* Sr₂PtWO₆ (I4/m): MACE-MPA-0 (machine-learned potential) lowest optical phonon at the zone centre (negative if imaginary) -126.3 cm⁻¹
* LaCu2In (Fm-3m), -4.5% uniaxial strain along [111]: PET-OMat-S (machine-learned potential) lowest optical phonon at the zone centre (negative if imaginary) 71.41 cm⁻¹
* CaF2-type cobalt disilicide, +1.6% (110) biaxial strain: PET-MAD-S 1.6 (machine-learned potential) lowest optical phonon at the zone centre (negative if imaginary) 287.9 cm⁻¹
* WC-type NbN (P-6m2), at 5 GPa: PET-OMAD-S (machine-learned potential) lowest optical phonon at the zone centre (negative if imaginary) 520.8 cm⁻¹
* NbSiC₂ (P6₃mc): PET-MAD-S 1.6 (machine-learned potential) lowest optical phonon at the zone centre (negative if imaginary) 93.58 cm⁻¹
* TiNbC₂ (P6₃mc): PET-OMat-S (machine-learned potential) lowest optical phonon at the zone centre (negative if imaginary) 111.3 cm⁻¹
* WTiRh₃Al₇ (P312): PET-OMAD-S (machine-learned potential) lowest optical phonon at the zone centre (negative if imaginary) 72.37 cm⁻¹
* iron(II) bromide (FeBr₂), nanosheet: DFT (LDA) lowest optical phonon at the zone centre (negative if imaginary) 99.35 cm⁻¹
* Sn₂HgSeTe₂ (P3m1): PET-OMat-S (machine-learned potential) lowest optical phonon at the zone centre (negative if imaginary) 35.34 cm⁻¹
* carbon (C) (Fd-3m), +1% (001) biaxial strain: CHGNet 0.3.0 (machine-learned potential) lowest optical phonon at the zone centre (negative if imaginary) 1006 cm⁻¹
* InPGe (P6₃/mmc): PET-OMat-S (machine-learned potential) (remark: doubtful: it relaxed to a cell whose proportions differ from the given one's by over 8%) lowest optical phonon at the zone centre (negative if imaginary) -118.9 cm⁻¹
* Zr3Ti2Ge3 (P63/mcm): PET-OMat-S (machine-learned potential) lowest optical phonon at the zone centre (negative if imaginary) 86.20 cm⁻¹